Simulation summary

transition-state theory on PBEsol predicts that a single Ni adatom on Rh(111) (remark: the same calculation in r2SCAN+rVV10 missed its lab check on barriers) has a rate per path of hopping in the easiest direction (25 °C) of 7.7e+09 s⁻¹, a rate per path of hopping in the easiest direction (100 °C) of 2.4e+10 s⁻¹ and a rate per path of hopping in the easiest direction (250 °C) of 9e+10 s⁻¹.
transition-state theory on r²SCAN+rVV10 gives one adsorbed Ti atom on an Au(100) substrate (remark: this method missed its lab check on barriers; the adatom is metastable, as it's lower once it enters or rearranges the surface; functionals disagree on its spin) a rate per path of hopping in the easiest direction (25 °C) of 3.3e-06 s⁻¹, a rate per path of hopping in the easiest direction (100 °C) of 0.015 s⁻¹, a rate per path of hopping in the easiest direction (250 °C) of 220 s⁻¹ and a rate per path of hopping in the easiest direction (400 °C) of 44000 s⁻¹.